DFT results

crystal  symmetry  functional  energy of formation [eV/atom]
ZrNb₂Ru  Immm  r2SCAN  -0.30
Bi₂InS₄F  C2/m  r2SCAN  -0.84
Ti₂NbPt  P4₂/mmc  r2SCAN  -0.65
C11H10F3IN2O3S  P-1  r2SCAN+rVV10  -0.41
LiAg2Cl6  P21/c  r2SCAN+rVV10  -0.83
Au₂Ga₂Al  P6₃/mmc  r2SCAN  -0.28
Cs3ScPu2Te6  C2/m  r2SCAN+rVV10  -1.47
Pd₅Au₆Bi  Immm  r2SCAN  -0.10
La₂Ni₄AlGe₃  P4̄m2  r2SCAN  -0.69
Sr3Pd4Al4  Immm  r2SCAN  -0.68
V6NiIr  Pm-3  r2SCAN  -0.35
Co₂CrGe  P4/mmm  r2SCAN  -0.01